Calculated properties

Task: estimate the r2SCAN+rVV10 result for a Si dangling bond (backed by three Si, a centre of the Pb family) near the interface of SiO2 on Si0.75Ge0.25(110) strained to Si (0.7 Å into the Si0.75Ge0.25 from interface 2, total charge 0, reaction: Si• + H2O → Si-OH + H) (remark: one path at one site in one model; the bonds that change differ from those named; the released atom ends up bonded, not free; the products have a lower arrangement; not checked against measurements).
Answer: energy of the final state relative to the neutral dangling bond alone and H2O in the gas 0.21 eV